Calculated properties

Crystal & Symmetry & Case & Functional & Remark & Surface energy [J/m²] \\
\hline
RhNi2Zn3(101) & P4/mmm, no. 123 & slab thickness = 5.5 Å & MACE-MPA-0 (machine-learned potential) & - & 1.75 \\
La3AuZn2(110) & P4/mmm, no. 123 & slab thickness = 7.9 Å & PET-OMAD-S (machine-learned potential) & - & 0.74 \\
TaFe & Pm-3m & (110) surface, 4.3 Å film & PBEsol & - & 2.45 \\
GaAl3P2As2(11-20) & P3m1, no. 156 & slab thickness = 9.8 Å & r2SCAN+rVV10 & - & 0.94 \\
Sc3IrRh2Sn3(10-10) & P-62m, no. 189 & slab thickness = 12.8 Å & PBEsol & - & 1.54 \\
CuO(100) & I4/m, no. 87 & slab thickness = 3.4 Å & PBEsol & - & 0.50 \\
La3Co2Ge4 & C2/m & (010) surface, 6.2 Å film & HSE06 & doubtful: it includes the strain energy of another functional's geometry & 1.35 \\
Ta3Mo4Cr(110) & P4/mmm, no. 123 & slab thickness = 6.7 Å & PBEsol & - & 3.06 \\
TiMnSb(010) & Pnma, no. 62 & slab thickness = 5.7 Å & r2SCAN & doubtful & 1.19 \\
CrIr2 & Cmcm & (001) surface, 10.6 Å film & r2SCAN & - & 2.78 \\
VMoC & P3m1 & (11-20) surface, 4.4 Å film & PBEsol & - & 3.66 \\
RbLaSe2 & R-3m & (11-20) surface, 8.8 Å film & HSE06 & - & 0.53 \\
RuCoGaGe & F-43m & (110) surface, 4.2 Å film & PBEsol+SOC & doubtful: it includes the strain energy of another functional's geometry & 1.62 \\
YSeF(11-20) & P63/mmc, no. 194 & slab thickness = 7.9 Å & vdW-DF2 & doubtful: it includes the strain energy of another functional's geometry & 0.65 \\
Sc2Ni6Si(001) & C2/m, no. 12 & slab thickness = 10.7 Å & SevenNet-l3i5 (machine-learned potential) & - & 1.42 \\
BiAlTe3(110) & P21/m, no. 11 & slab thickness = 11.1 Å & PET-OMat-S (machine-learned potential) & - & 0.16 \\
HfTiAsP & P-3m1 & (11-20) surface, 3.6 Å film & PET-MAD-S 1.6 (machine-learned potential) & - & 1.45 \\
NbRh3(311) & Pm-3m, no. 221 & slab thickness = 5.8 Å & LDA & doubtful: it includes the strain energy of another functional's geometry & 3.41 \\
Ta2NbVN4(11-20) & P-6m2, no. 187 & slab thickness = 4.3 Å & r2SCAN & - & 3.29 \\
VRuNiGa(100) & I-4m2, no. 119 & slab thickness = 7.6 Å & r2SCAN & - & 2.51 \\
Ba2CdSb2(100) & Cmc21, no. 36 & slab thickness = 9.7 Å & HSE06 & - & 0.64 \\
Ga7Al3 & C2/m & (110) surface, 15.3 Å film & LDA & doubtful: it includes the strain energy of another functional's geometry & 0.76 \\
PtNi5 & P4/mmm & (110) surface, 7.3 Å film & PBEsol & - & 2.42 \\
MgAu2Bi(110) & P4/mmm, no. 123 & slab thickness = 7.3 Å & PBEsol+D3 & doubtful: it includes the strain energy of another functional's geometry & 1.25 \\